Simulation summary

LDA predicts that F4HgPb in P4/mmm, No. 123 (remark: doubtful: the cell and its end members may not have kept one structure) has a ΔH_mix relative to PbF2 (Fm-3m) and HgF2 (Fm-3m) of -8.490 meV per atom.

LDA gives F8HgPb3 in Pm-3m, No. 221 a ΔH_mix relative to PbF2 (Fm-3m) and HgF2 (Fm-3m) of -4.857 meV per atom.